Computed values

## SrAg2S2 in Fddd, La substituting for Sr, 1 in 6
OFR2 results
remark: doubtful: it includes the strain energy of another functional's geometry
substitution energy: 0.29 eV

## Co4PdSe8 in I-4m2, no. 119, substitutional Fe on the Co site (Fe_Co), sublattice concentration 1/8
r2SCAN+rVV10 results
remark: doubtful: it includes the strain energy of another functional's geometry
substitution energy: 0.21 eV

## Y3Sc2Al2N7 in C2/m, no. 12, substitutional As on the N site (As_N) (next to 3 Al and 3 Y), sublattice concentration 1/21
LDA results
remark: doubtful: it includes the strain energy of another functional's geometry
substitution energy: 3.55 eV

## cubic CaSiO3 perovskite in Pm-3m, Be substituting for Si, 1 in 7
r²SCAN results
substitution energy: 4.88 eV

## LiAgGa2S4 in I-4, no. 82, substitutional Zn on the Ag site (Zn_Ag), sublattice concentration 1/4
vdW-DF-C09 results
remark: doubtful: it includes the strain energy of another functional's geometry
substitution energy: 0.48 eV

## AlB2-type YB2 in P6/mmm, Cd substituting for Y, 1 in 8
SG4 results
remark: doubtful: it includes the strain energy of another functional's geometry
substitution energy: 2.92 eV

## Ni2Cu3Al3 in P-62m, In substituting for Al, 1 in 9
SevenNet-0 (machine-learned potential) results
substitution energy: 1.15 eV

## rocksalt ZrC in Fm-3m, no. 225, substitutional Mn on the Zr site (Mn_Zr), sublattice concentration 1/16
r2SCAN+rVV10 results
remark: doubtful: it includes the strain energy of another functional's geometry
substitution energy: 3.80 eV